GGA-PBEsol predicts that a CuInP2S6-type monolayer of AgAlP2S6 (in a form with no polar shift, on its own relaxed lattice) (remark: not checked against measurements; it has no polar well) has an E_rel (reference: polar phase) of 0.0 meV per 10-atom cell.
GGA-PBEsol gives CuInP2Se6 monolayer, CuInP2S6 structure type (biaxial strain ε = -2%, zero polar displacement, lattice fixed to that of the polar phase) (remark: not checked against measurements) an E_rel (reference: polar phase) of 4.89 meV per 10-atom cell.
DFT-LDA predicts that AgGaP2Se6 monolayer, CuInP2S6 structure type (undistorted form, cell fixed to the polar phase) (remark: not checked against measurements; it has no polar well) has an E_rel (reference: polar phase) of 0.0 meV per 10-atom cell.
r2SCAN+rVV10 predicts that CuYP2Se6 monolayer, CuInP2S6 structure type (in a form with the mobile ion in the middle plane, moved towards the other metal, on the polar form's lattice) (remark: not checked against measurements) has an E_rel (reference: polar phase) of -3.58 meV per 10-atom cell.